Computed values

## Ba₃CaS₄ (P4/mmm)
TASK results
mean electron mass: 0.47 electron masses